r2SCAN meta-GGA run on Cr1 Mn2 Pt1 (Fm-3m) (remark: doubtful: the run may have ended in a false, metastable or unconverged electronic or spin state) finished: compression modulus = 138 GPa
N12-SX run on Ga1 In5 Se6 (Cm), +2% biaxial strain in (001), no Poisson relaxation finished: calculated E_g (direct) = 0.984 eV